Computed values

We ran DD-RSH-CAM on the point defect Pt_i in InAl7N8 in #8 (chemically ordered alloy) and found that its Pt–N nearest-neighbour bond length for charge +4 is 2.11 Å, its Pt–N nearest-neighbour bond length for charge +3 is 2.10 Å, its Pt–N nearest-neighbour bond length for charge +2 is 1.81 Å, its Pt–N nearest-neighbour bond length for charge +1 is 1.88 Å and its Pt–N nearest-neighbour bond length for charge 0 is 2.02 Å.